Calculated properties

We ran r2SCAN+rVV10 on the (110) surface of Zn2SnGeN4 in Pc (remark: may be polar) and found that its specific surface energy is 1.94 J/m2.
When the (202̄1) hexagonal ScNi₄Si surface in P6₃/mmc (spin-paired calculation) is calculated with r2SCAN meta-GGA, the specific surface energy is 2.03 J/m2.